Calculated properties

Within ωB97M-V/SMD//B3LYP-D4, the aqueous oxidation of the Si-Si bond of SiH(OSiH3)2-SiH3 (a cluster model of silicon's native oxide) by peracetic acid with HF (nonconcerted oxidation, 3 additional explicit H₂O, 1 M preformed etchant complex) (remark: this method missed its lab check) is found to have an electronic energy of the reactant complex relative to the separated reactants of -31.4 kJ/mol, an electronic energy of the first transition state relative to the separated reactants (Si-O forms and 3 H transfers) of 5.5 kJ/mol, an electronic energy of the intermediate relative to the separated reactants (adduct) of 0.4 kJ/mol, an electronic energy of the second transition state relative to the separated reactants (Si-O forms, Si-Si breaks, O-O breaks and H transfer) of 29.8 kJ/mol and an electronic energy of the product complex relative to the separated reactants of -596.1 kJ/mol.
An O atom (bonded to 1 In and 2 Ga; 2.67 Å from the defect) at interstitial H (charge -1; as H on metal; nearest metals In at 1.8 Å, Ga at 2.9 Å, Ga at 3.0 Å, Ga at 3.2 Å and Ga at 3.3 Å) in amorphous indium gallium oxide with an atomic In:Ga ratio of 1:1 was studied in r²SCAN (remark: not checked against measurements; a learned potential made the glass; usually not the lowest form at this charge; without the cell's charged background, about 0.2 eV higher per unit of positive charge; with the core hole its sign may differ), where its initial-state O 1s binding-energy shift (relative to its element's mean in the defect-free film) equals 0.39 eV and its initial-state O 1s binding-energy shift (relative to the same atom without the defect) equals -0.16 eV.
Within optB88-vdW//rev-vdW-DF2, CH₃CH₂I* → CH₃CHI* + H* on Ru(0001) already carrying 5.9 × 10¹⁴ CH₃/cm² (surface cell area 1.02 nm²) (remark: the same calculation in rev-vdW-DF2 missed its lab check on clean surfaces' barriers; the barrier may be too high, as the path starts above the reactants' lowest state; the clean surface's value is doubtful) is found to have an energy of the transition state less that on the clean surface, both relative to the gas of 1.17 eV.
An Al atom (bonded to 3 C, and to O of the surface) of intact adsorbed Al(tBu)3 on (101) surface of α-cristobalite SiO₂ with a single-silanol density of 4.9 nm⁻² (surface coverage 0.61 nm⁻²) was studied in r²SCAN ΔSCF on r²SCAN+rVV10 geometries (remark: its lab check passed, but had no case like this; its calibration, in a metal, may not carry over), where its core-level Al 2p3/2 binding energy (from the vacuum level of the adsorbate-free surface, calibrated to one measured line) equals 77.59 eV.
Within optB88-vdW on rev-vdW-DF2 geometries, an ordered monolayer of the carboxylic acid C12H24O2 (R-COOH → RCOO* + ½ H2, R = undecyl) on pristine (111) facet of Pt (3.75 molecules/nm², 1 per cell) (remark: not checked against measurements; noisy by about 0.05 eV) is found to have a work function of the uncoated surface of 6.00 eV.
a single Co adatom on Cu(111) with Bi in a quarter of its top layer was studied in r²SCAN+rVV10 (remark: the added element's arrangement is assumed), where its distance to the nearest Cu atom (at the easiest hop's saddle) equals 2.24 Å, its height above the clean surface's outermost atom (at the easiest hop's saddle) equals 0.92 Å, its Bader charge (at the easiest hop's saddle) equals 0.23 e and its magnitude of its Hirshfeld spin moment (at the easiest hop's saddle) equals 2.04 μB.
Within ωB97M-V//ωB97X-D3(BJ), the gas-phase dissociation Ti(vinyl)(NMe2)3⁻ → Ti(vinyl)(NMe2)2⁻ (rearranged) + NMe2 (remark: not checked against measurements) is found to have a dissociation energy at 0 K of 3.63 eV.
The recoil ejection of Br from the surface of hydroxylated monoclinic HfO2(-111), with 2.3 terminal OH and 2.3 bridging OH per nm², then modified (OH replaced by Br: 3.1 per nm²) (kick along the outward normal to the Br atom, which has 2 Br-Hf bonds to the surface and lies 0.29 Å below the highest atom, 1.31 nm² cell at 0 K, one trajectory after a recoil of 6.028 eV) was studied in r²SCAN molecular dynamics, where its force pulling the Br back (at 131.8 fs) equals 0.49 eV/Å.